First-principles data

F8 Zn2 Zr1 in C2/m, no. 12
functional: r2SCAN
vibrational free energy F_vib at T = 50 K: 49 meV/atom
vibrational free energy F_vib at T = 100 K: 46 meV/atom
vibrational free energy F_vib at T = 200 K: 33 meV/atom
vibrational free energy F_vib at T = 298 K: 11 meV/atom
vibrational free energy F_vib at T = 600 K: -97 meV/atom
vibrational free energy F_vib at T = 1000 K: -298 meV/atom

Ag1 Al1 Te4 Zn2 in I-42m, no. 121
functional: r²SCAN+rVV10
vibrational free energy F_vib at T = 50 K: 24 meV/atom
vibrational free energy F_vib at T = 100 K: 17 meV/atom
vibrational free energy F_vib at T = 200 K: -9 meV/atom
vibrational free energy F_vib at T = 298 K: -46 meV/atom
vibrational free energy F_vib at T = 600 K: -204 meV/atom
vibrational free energy F_vib at T = 1000 K: -472 meV/atom

Ba2 O5 Sc2 in Pnma, no. 62
functional: r2SCAN
vibrational free energy F_vib at T = 50 K: 53 meV/atom
vibrational free energy F_vib at T = 100 K: 50 meV/atom
vibrational free energy F_vib at T = 200 K: 38 meV/atom
vibrational free energy F_vib at T = 298 K: 17 meV/atom
vibrational free energy F_vib at T = 600 K: -86 meV/atom
vibrational free energy F_vib at T = 1000 K: -279 meV/atom

full-Heusler YPd2Pb
functional: r2SCAN
vibrational free energy F_vib at T = 50 K: 14 meV/atom
vibrational free energy F_vib at T = 100 K: 5 meV/atom
vibrational free energy F_vib at T = 200 K: -29 meV/atom
vibrational free energy F_vib at T = 298 K: -75 meV/atom
vibrational free energy F_vib at T = 600 K: -260 meV/atom
vibrational free energy F_vib at T = 1000 K: -565 meV/atom

antiperovskite Sr3SbN in Pm-3m
functional: r²SCAN+rVV10
vibrational free energy F_vib at T = 50 K: 27 meV/atom
vibrational free energy F_vib at T = 100 K: 21 meV/atom
vibrational free energy F_vib at T = 200 K: -3 meV/atom
vibrational free energy F_vib at T = 298 K: -38 meV/atom
vibrational free energy F_vib at T = 600 K: -188 meV/atom
vibrational free energy F_vib at T = 1000 K: -446 meV/atom

YSc3S6 in P21/m
functional: r2SCAN
vibrational free energy F_vib at T = 50 K: 41 meV/atom
vibrational free energy F_vib at T = 100 K: 39 meV/atom
vibrational free energy F_vib at T = 200 K: 26 meV/atom
vibrational free energy F_vib at T = 298 K: 3 meV/atom
vibrational free energy F_vib at T = 600 K: -109 meV/atom
vibrational free energy F_vib at T = 1000 K: -316 meV/atom

Ba3 O9 Sb2 Zn1 in P-3m1, no. 164
functional: r2SCAN
vibrational free energy F_vib at T = 50 K: 54 meV/atom
vibrational free energy F_vib at T = 100 K: 52 meV/atom
vibrational free energy F_vib at T = 200 K: 40 meV/atom
vibrational free energy F_vib at T = 298 K: 19 meV/atom
vibrational free energy F_vib at T = 600 K: -83 meV/atom
vibrational free energy F_vib at T = 1000 K: -274 meV/atom

Ba1 In6 O12 Sr2 in P-6, no. 174
functional: r2SCAN
vibrational free energy F_vib at T = 50 K: 54 meV/atom
vibrational free energy F_vib at T = 100 K: 52 meV/atom
vibrational free energy F_vib at T = 200 K: 41 meV/atom
vibrational free energy F_vib at T = 298 K: 21 meV/atom
vibrational free energy F_vib at T = 600 K: -78 meV/atom
vibrational free energy F_vib at T = 1000 K: -267 meV/atom

N3 Nb1 Sr2 in C2/c, no. 15
functional: r2SCAN
vibrational free energy F_vib at T = 50 K: 56 meV/atom
vibrational free energy F_vib at T = 100 K: 54 meV/atom
vibrational free energy F_vib at T = 200 K: 41 meV/atom
vibrational free energy F_vib at T = 298 K: 19 meV/atom
vibrational free energy F_vib at T = 600 K: -85 meV/atom
vibrational free energy F_vib at T = 1000 K: -280 meV/atom

Be1 Cd1 Te2 in I-42d, no. 122
functional: r²SCAN+rVV10
vibrational free energy F_vib at T = 50 K: 33 meV/atom
vibrational free energy F_vib at T = 100 K: 28 meV/atom
vibrational free energy F_vib at T = 200 K: 5 meV/atom
vibrational free energy F_vib at T = 298 K: -28 meV/atom
vibrational free energy F_vib at T = 600 K: -172 meV/atom
vibrational free energy F_vib at T = 1000 K: -420 meV/atom

orthorhombic LiVO(PO4)
functional: r²SCAN+U
vibrational free energy F_vib at T = 50 K: 89 meV/atom
vibrational free energy F_vib at T = 100 K: 88 meV/atom
vibrational free energy F_vib at T = 200 K: 82 meV/atom
vibrational free energy F_vib at T = 298 K: 70 meV/atom
vibrational free energy F_vib at T = 600 K: 1 meV/atom
vibrational free energy F_vib at T = 1000 K: -143 meV/atom

cadmoindite (CdIn2S4)
functional: r2SCAN
vibrational free energy F_vib at T = 50 K: 34 meV/atom
vibrational free energy F_vib at T = 100 K: 30 meV/atom
vibrational free energy F_vib at T = 200 K: 11 meV/atom
vibrational free energy F_vib at T = 298 K: -18 meV/atom
vibrational free energy F_vib at T = 600 K: -149 meV/atom
vibrational free energy F_vib at T = 1000 K: -382 meV/atom

Ge1 Se1 Te1 in P1, no. 1
functional: r²SCAN+rVV10
vibrational free energy F_vib at T = 50 K: 24 meV/atom
vibrational free energy F_vib at T = 100 K: 17 meV/atom
vibrational free energy F_vib at T = 200 K: -10 meV/atom
vibrational free energy F_vib at T = 298 K: -48 meV/atom
vibrational free energy F_vib at T = 600 K: -209 meV/atom
vibrational free energy F_vib at T = 1000 K: -481 meV/atom

Cs3Sb2Br9 in P-3m1
functional: r²SCAN+rVV10
vibrational free energy F_vib at T = 50 K: 12 meV/atom
vibrational free energy F_vib at T = 100 K: 0.0 meV/atom
vibrational free energy F_vib at T = 200 K: -39 meV/atom
vibrational free energy F_vib at T = 298 K: -89 meV/atom
vibrational free energy F_vib at T = 600 K: -289 meV/atom
vibrational free energy F_vib at T = 1000 K: -613 meV/atom

Fe1 O4 Rh1 Zn1 in Imma, no. 74
functional: r²SCAN+U
vibrational free energy F_vib at T = 50 K: 68 meV/atom
vibrational free energy F_vib at T = 100 K: 67 meV/atom
vibrational free energy F_vib at T = 200 K: 59 meV/atom
vibrational free energy F_vib at T = 298 K: 44 meV/atom
vibrational free energy F_vib at T = 600 K: -37 meV/atom
vibrational free energy F_vib at T = 1000 K: -200 meV/atom

Ca5 P6 Sn2 in Pbam, no. 55
functional: r2SCAN
vibrational free energy F_vib at T = 50 K: 35 meV/atom
vibrational free energy F_vib at T = 100 K: 32 meV/atom
vibrational free energy F_vib at T = 200 K: 16 meV/atom
vibrational free energy F_vib at T = 298 K: -11 meV/atom
vibrational free energy F_vib at T = 600 K: -136 meV/atom
vibrational free energy F_vib at T = 1000 K: -360 meV/atom

Rb1 Sc5 Te8 in C2/m, no. 12
functional: r²SCAN+rVV10
vibrational free energy F_vib at T = 50 K: 22 meV/atom
vibrational free energy F_vib at T = 100 K: 16 meV/atom
vibrational free energy F_vib at T = 200 K: -10 meV/atom
vibrational free energy F_vib at T = 298 K: -48 meV/atom
vibrational free energy F_vib at T = 600 K: -207 meV/atom
vibrational free energy F_vib at T = 1000 K: -478 meV/atom

Ca1 O8 P2 Zn2 in P-1, no. 2
functional: r2SCAN
vibrational free energy F_vib at T = 50 K: 85 meV/atom
vibrational free energy F_vib at T = 100 K: 83 meV/atom
vibrational free energy F_vib at T = 200 K: 74 meV/atom
vibrational free energy F_vib at T = 298 K: 58 meV/atom
vibrational free energy F_vib at T = 600 K: -22 meV/atom
vibrational free energy F_vib at T = 1000 K: -182 meV/atom

Ba1 F1 S2 Sc1 in P4/mmm, no. 123
functional: r2SCAN
vibrational free energy F_vib at T = 50 K: 36 meV/atom
vibrational free energy F_vib at T = 100 K: 32 meV/atom
vibrational free energy F_vib at T = 200 K: 15 meV/atom
vibrational free energy F_vib at T = 298 K: -13 meV/atom
vibrational free energy F_vib at T = 600 K: -140 meV/atom
vibrational free energy F_vib at T = 1000 K: -368 meV/atom

In2 S1 Se2 in C2/m, no. 12
functional: r²SCAN+rVV10
vibrational free energy F_vib at T = 50 K: 26 meV/atom
vibrational free energy F_vib at T = 100 K: 21 meV/atom
vibrational free energy F_vib at T = 200 K: -3 meV/atom
vibrational free energy F_vib at T = 298 K: -38 meV/atom
vibrational free energy F_vib at T = 600 K: -187 meV/atom
vibrational free energy F_vib at T = 1000 K: -446 meV/atom

ordered BaTe0.5S0.5 in P63/mmc, no. 194
functional: r²SCAN+rVV10
vibrational free energy F_vib at T = 50 K: 18 meV/atom
vibrational free energy F_vib at T = 100 K: 11 meV/atom
vibrational free energy F_vib at T = 200 K: -18 meV/atom
vibrational free energy F_vib at T = 298 K: -59 meV/atom
vibrational free energy F_vib at T = 600 K: -229 meV/atom
vibrational free energy F_vib at T = 1000 K: -515 meV/atom

FeInTeO6 in P42nm
functional: r²SCAN+U
vibrational free energy F_vib at T = 50 K: 71 meV/atom
vibrational free energy F_vib at T = 100 K: 70 meV/atom
vibrational free energy F_vib at T = 200 K: 62 meV/atom
vibrational free energy F_vib at T = 298 K: 48 meV/atom
vibrational free energy F_vib at T = 600 K: -32 meV/atom
vibrational free energy F_vib at T = 1000 K: -193 meV/atom

Mg1 Te1 in P42/mnm, no. 136
functional: r²SCAN+rVV10
vibrational free energy F_vib at T = 50 K: 28 meV/atom
vibrational free energy F_vib at T = 100 K: 22 meV/atom
vibrational free energy F_vib at T = 200 K: -3 meV/atom
vibrational free energy F_vib at T = 298 K: -38 meV/atom
vibrational free energy F_vib at T = 600 K: -188 meV/atom
vibrational free energy F_vib at T = 1000 K: -447 meV/atom

La2 O6 Pt1 Zn1 in R-3, no. 148
functional: r2SCAN
vibrational free energy F_vib at T = 50 K: 55 meV/atom
vibrational free energy F_vib at T = 100 K: 52 meV/atom
vibrational free energy F_vib at T = 200 K: 40 meV/atom
vibrational free energy F_vib at T = 298 K: 18 meV/atom
vibrational free energy F_vib at T = 600 K: -85 meV/atom
vibrational free energy F_vib at T = 1000 K: -278 meV/atom